DFT results

solid Al2(tBu)2(NEtMe)2Cl2 (molecular crystal, space group P-421c, 4 formula units per primitive cell) was studied in rev-vdW-DF2, where its average Al-Cl bond distance equals 2.166 Å, its average Al-C bond distance equals 1.995 Å, its average Al-N bond distance equals 1.969 Å, its intermolecular d_min(Cl···H) equals 2.87 Å, its intermolecular d_min(Cl···C) equals 3.46 Å and its nearest H–H distance between neighbouring molecules equals 2.29 Å.

the C–C scission step star-C4* → CCC* + C* on the Ir (211) facet (star-C4: three bare carbon atoms around a fourth) was studied in RPBE//rev-vdW-DF2 (remark: not checked against measurements; the surface itself rearranges), where its ΔE_rxn (species adsorbed separately) equals -0.77 eV.

Within r2SCAN on r2SCAN+rVV10 geometries, a C atom (bonded to 2 O, and to Si of the surface) of intact adsorbed CO2 on unpassivated silicon (100) in the p(2×2) tilted-dimer structure (coverage 0.85 per nm²) is found to have an initial-state Bader charge of C (no core hole) of 1.05 e.

CH3CH2CHC on the Al/Ni-terminated (110) surface of NiAl was studied in optB88-vdW//rev-vdW-DF2 (remark: the same calculation in rev-vdW-DF2 missed its lab check), where its reaction energy of formation from gaseous CH4 and gaseous H2 equals 3.64 eV.